DFT results

When monoclinic Ga5Mg4Pd2 in P2/m is calculated with DFT (r2SCAN), the imaginary part of the interband dielectric function at 0.5 eV is 174, the imaginary part of the interband dielectric function at 0.75 eV is 88, the imaginary part of the interband dielectric function at 1 eV is 66, the imaginary part of the interband dielectric function at 1.25 eV is 45, the imaginary part of the interband dielectric function at 1.5 eV is 30 and the imaginary part of the interband dielectric function at 2 eV is 19.

When hexagonal B6Hf2Ta in P6/mmm is calculated with DFT (r2SCAN), the imaginary part of the interband dielectric function at 0.5 eV is 24, the imaginary part of the interband dielectric function at 0.75 eV is 27, the imaginary part of the interband dielectric function at 1 eV is 21, the imaginary part of the interband dielectric function at 1.25 eV is 17, the imaginary part of the interband dielectric function at 1.5 eV is 16 and the imaginary part of the interband dielectric function at 2 eV is 12.

We ran DFT (r2SCAN) on hexagonal Ge4HfNi6 in P-6m2 and found that its imaginary part of the interband dielectric function at 3 eV is 16 and its imaginary part of the interband dielectric function at 5 eV is 11.

When rhombohedral Cu2Mg2Sn2Sr in R-3m is calculated with DFT (r2SCAN), the imaginary part of the interband dielectric function at 0.5 eV is 4.6, the imaginary part of the interband dielectric function at 0.75 eV is 2.8, the imaginary part of the interband dielectric function at 1 eV is 3.1, the imaginary part of the interband dielectric function at 1.25 eV is 8.5, the imaginary part of the interband dielectric function at 1.5 eV is 10 and the imaginary part of the interband dielectric function at 2 eV is 19.

When tetragonal In3La in I4/mmm is calculated with DFT (r2SCAN), the imaginary part of the interband dielectric function at 0.5 eV is 102, the imaginary part of the interband dielectric function at 0.75 eV is 61, the imaginary part of the interband dielectric function at 1 eV is 45, the imaginary part of the interband dielectric function at 1.25 eV is 36, the imaginary part of the interband dielectric function at 1.5 eV is 38 and the imaginary part of the interband dielectric function at 2 eV is 24.

When tetragonal AgAl12Ga3 in P4/mmm is calculated with DFT (r2SCAN), the imaginary part of the interband dielectric function at 0.5 eV is 310, the imaginary part of the interband dielectric function at 0.75 eV is 130, the imaginary part of the interband dielectric function at 1 eV is 74, the imaginary part of the interband dielectric function at 1.25 eV is 45, the imaginary part of the interband dielectric function at 1.5 eV is 32 and the imaginary part of the interband dielectric function at 2 eV is 13.

We ran DFT (r2SCAN) on tetragonal Ga2MgRu2 in P4/mbm and found that its imaginary part of the interband dielectric function at 3 eV is 9.4 and its imaginary part of the interband dielectric function at 5 eV is 9.3.

When tetragonal AlNb5Sb2 in I4/mcm is calculated with DFT (r2SCAN), the imaginary part of the interband dielectric function at 3 eV is 15 and the imaginary part of the interband dielectric function at 5 eV is 9.3.